{"compound": "a 6-atom Bi cluster on bare Si(100), with buckled dimers (p(2×2))", "system": "unreacted with the surface", "method": "HSE06+D3(BJ)//r2SCAN+rVV10", "remark": "the same calculation in r2SCAN+rVV10 missed its lab check", "energy of the non-flat (heaped or upright) geometry referenced to the flat-lying geometry [eV]": 0.65}